Computed values

## cubic As1 In1 [F-43m], sheared along [100] on (001), cell otherwise free to relax
r2SCAN results
minimum In–As distance at maximum stress among atoms that are neighbors in the unstrained crystal: 2.63 Å
length of the longest original In–As bond at the stress maximum: 2.78 Å